Simulation summary

| Formula | Symmetry | Functional | Remark | Maximum local magnetic moment [μB] | Magnetisation μ0M [T] | Energy advantage of parallel spin alignment over the best alternative arrangement [meV per magnetic atom] |
|---|---|---|---|---|---|---|
| NiAl3V4O16 | P-1, No. 2 | r2SCAN+U | the magnetic order is undecided | 1.02 | 0.04 | 0.0 |